HSE06 predicts that Na_Al in wurtzite aluminum nitride in No. 186 (charge +1, spin 3/2, about C3v symmetry, nucleus: Al with 4 N at 1.87 to 1.91 Å, 1.91 Å from the atom with the most spin, mean of 3 alike) (remark: the isotropic part lacks core polarization) has a principal ²⁷Al hyperfine value (smallest in size) of -7.06 MHz, a principal ²⁷Al hyperfine value (middle in size) of -8.24 MHz and a principal ²⁷Al hyperfine value (largest in size) of -8.29 MHz.